Formula, Symmetry, Case, Theory, Remark, Result
Rb4KNaSb2, P-6m2, "Sn substituting for Sb (next to 3 K and 8 Rb), 1 in 8", WC, "doubtful: the moment doesn't fit the electron count, so bands are partly filled on this k-mesh", total spin moment m_s of the cell 1.25 Bohr magnetons; maximum local spin moment 0.663 Bohr magnetons
cubic LaMn7O12, -, "substitutional tin impurity at the manganese site (4-fold site), sublattice concentration 1/14", HSE03, -, total spin moment m_s of the cell 53 Bohr magnetons; maximum local spin moment 3.751 Bohr magnetons
monoclinic CaAl2O4 (monocalcium aluminate), "P21/m, monoclinic", "substitutional mercury impurity at the aluminum site (site 2 of 2), sublattice concentration 1/16", r2SCAN+rVV10, -, total spin moment m_s of the cell 1 Bohr magnetons; maximum local spin moment 0.261 Bohr magnetons
orthorhombic La2ScTaO7, "Imma, orthorhombic", "substitutional cadmium impurity at the scandium site, sublattice concentration 1/4", r2SCAN, -, total spin moment m_s of the cell 1 Bohr magnetons; maximum local spin moment 0.276 Bohr magnetons
CrPO5, -, "Si substituting for P in a sheet, 1 in 4", PBEsol, -, total spin moment m_s of the cell 3 Bohr magnetons; maximum local spin moment 0.604 Bohr magnetons
monoclinic CaWO4 (calcium tungstate), "C2/c, monoclinic", "substitutional zirconium impurity at the calcium site, sublattice concentration 1/4", r2SCAN, "doubtful: the moment doesn't fit the electron count, so bands are partly filled on this k-mesh", total spin moment m_s of the cell 1.259 Bohr magnetons; maximum local spin moment 0.469 Bohr magnetons
NiRhF6, R-3, "neutral F vacancy, 32-atom cell", r2SCAN+rVV10, -, total spin moment m_s of the cell 11 Bohr magnetons; maximum local spin moment 1.820 Bohr magnetons
trigonal Y5ErO9, "P31m, trigonal", intermediate pair, MS-PBEl, -, total spin moment m_s of the cell 6 Bohr magnetons; maximum local spin moment 2.892 Bohr magnetons
triclinic Na2CaP2O7 (sodium calcium pyrophosphate), "P-1, triclinic", "neutral vacancy on the sodium sublattice (6-fold site), 48-atom host supercell", PBEsol, -, total spin moment m_s of the cell 1 Bohr magnetons; maximum local spin moment 0.093 Bohr magnetons
monoclinic Cs3IrF6, "C2/m, monoclinic", "neutral fluorine self-interstitial, 30-atom host supercell", r2SCAN, -, total spin moment m_s of the cell 1 Bohr magnetons
monoclinic Ba2WO3F4, "Cc, monoclinic", "substitutional arsenic impurity at the oxygen site (site 3 of 3), sublattice concentration 1/12", r2SCAN+D3(BJ), -, total spin moment m_s of the cell 1 Bohr magnetons; maximum local spin moment 0.441 Bohr magnetons
rhombohedral Ga7P6Sb, "R3m, rhombohedral", "neutral gallium antisite on the phosphorus site (site 2 of 6), 42-atom host supercell", r2SCAN, "doubtful: the moment doesn't fit the electron count, so bands are partly filled on this k-mesh", total spin moment m_s of the cell 0.750 Bohr magnetons; maximum local spin moment 0.072 Bohr magnetons
trigonal SbS, "P-3m1, trigonal", "neutral sulfur antisite on the antimony site (site 3 of 3), 36-atom host supercell", HSE06, doubtful, total spin moment m_s of the cell 0.008 Bohr magnetons; maximum local spin moment 0.001 Bohr magnetons
TiVO3, R-3, "Sn substituting for Ti, 1 in 8", r2SCAN, -, total spin moment m_s of the cell 0.000 Bohr magnetons; maximum local spin moment 2.083 Bohr magnetons
La3LuO6, Pm, "N substituting for O (site 1 of 6), 1 in 18", r2SCAN, -, total spin moment m_s of the cell 1 Bohr magnetons; maximum local spin moment 0.716 Bohr magnetons
monoclinic Li2CoCrO4, "P2/m, monoclinic", "substitutional iron impurity at the cobalt site, sublattice concentration 1/8", r2SCAN, -, total spin moment m_s of the cell 27 Bohr magnetons; maximum local spin moment 3.930 Bohr magnetons
monoclinic Ba2In2O5 (barium indate), "C2/m, monoclinic", "substitutional potassium impurity at the barium site, dopant: K, 25%", PBEsol+SOC, -, total spin moment m_s of the cell 0.999 Bohr magnetons; maximum local spin moment 0.422 Bohr magnetons; maximum absolute local orbital moment 0.001 Bohr magnetons
willemite-II silicon nitride, "I-43d, cubic", "neutral vacancy on the nitrogen sublattice, 28-atom host supercell", r2SCAN+D3(BJ), -, total spin moment m_s of the cell 1 Bohr magnetons; maximum local spin moment 0.111 Bohr magnetons
trigonal InGa2N2As, "P3m1, trigonal", "neutral vacancy on the gallium sublattice (next to 4 N), 48-atom host supercell", r2SCAN, doubtful, total spin moment m_s of the cell 1 Bohr magnetons
monoclinic Rb2TeN2, "C2/c, monoclinic", "substitutional silicon impurity at the nitrogen site, sublattice concentration 1/12", LDA, -, total spin moment m_s of the cell 1 Bohr magnetons; maximum local spin moment 0.254 Bohr magnetons
orthorhombic MgCd3Sn2O8, "Imm2, orthorhombic", "substitutional indium impurity at the tin site, sublattice concentration 1/4", r2SCAN+D3(BJ)-ATM, -, total spin moment m_s of the cell 1 Bohr magnetons; maximum local spin moment 0.179 Bohr magnetons
Zn3Mo2O9, P21/m, "Ag substituting for Zn (site 3 of 3), 1 in 6", rVV10, -, total spin moment m_s of the cell 1.001 Bohr magnetons; maximum local spin moment 0.449 Bohr magnetons
trigonal Mg3MnN3, "P3, trigonal", "neutral vacancy on the manganese sublattice, 42-atom host supercell", r2SCAN, "doubtful: the moment doesn't fit the electron count, so bands are partly filled on this k-mesh", total spin moment m_s of the cell 0.665 Bohr magnetons; maximum local spin moment 1.920 Bohr magnetons
YFBr2, -, "substitutional tellurium impurity at the bromine site in a sheet, sublattice concentration 1/18", GAM, -, total spin moment m_s of the cell 1 Bohr magnetons; maximum local spin moment 0.433 Bohr magnetons
monoclinic InGa3As2Sb2, "C2, monoclinic", "substitutional titanium impurity at the indium site, sublattice concentration 1/4", r2SCAN, -, total spin moment m_s of the cell 1 Bohr magnetons; maximum local spin moment 0.870 Bohr magnetons
monoclinic Pb2SeO4F2, "C2/c, monoclinic", "substitutional phosphorus impurity at the oxygen site (site 1 of 2), sublattice concentration 1/16", r2SCAN+rVV10, -, total spin moment m_s of the cell 1 Bohr magnetons; maximum local spin moment 0.452 Bohr magnetons
tetragonal Sr2SnO4 (strontium orthostannate), "P42/ncm, tetragonal", "substitutional copper impurity at the tin site, sublattice concentration 1/4", HSE06, -, total spin moment m_s of the cell 1 Bohr magnetons; maximum local spin moment 0.588 Bohr magnetons
trigonal Hf2SnSSe5, "P3m1, trigonal", "neutral vacancy on the selenium sublattice (site 2 of 5), 36-atom host supercell", LDA, "doubtful: the moment doesn't fit the electron count, so bands are partly filled on this k-mesh", total spin moment m_s of the cell 1.147 Bohr magnetons; maximum local spin moment 0.287 Bohr magnetons
monoclinic Al2Ge2O7, "P21/m, monoclinic", "substitutional indium impurity at the germanium site (site 1 of 2), sublattice concentration 1/8", LDA, -, total spin moment m_s of the cell 1 Bohr magnetons; maximum local spin moment 0.274 Bohr magnetons
monoclinic MgZn3Sn2O8, "C2/m, monoclinic", "substitutional nitrogen impurity at the oxygen site (next to 1 Mg, 2 Sn and 1 Zn), sublattice concentration 1/16", PBEsol+D3, -, total spin moment m_s of the cell 0.995 Bohr magnetons; maximum local spin moment 0.709 Bohr magnetons
hexagonal La3AgSnSe7, "P63, hexagonal", "substitutional arsenic impurity at the selenium site (site 2 of 3), sublattice concentration 1/14", r2SCAN, doubtful, total spin moment m_s of the cell 0.333 Bohr magnetons; maximum local spin moment 0.101 Bohr magnetons
tetragonal MoOBr4, "I4, tetragonal", "neutral vacancy on the bromine sublattice, 30-atom host supercell", r2SCAN, -, total spin moment m_s of the cell 1 Bohr magnetons; maximum local spin moment 0.252 Bohr magnetons